DFT results

At the r2SCAN+SOC level, a sheet of TaMo4S10 [Cm] (2 layers) shows an E_vac − E_F of 6.0 eV.
At the PBEsol level, a slab cut parallel to the (001) plane of Nb2Ta (about 10 Å thick, with Ni for the outermost Nb) shows an E_vac − E_F of 4.7 eV.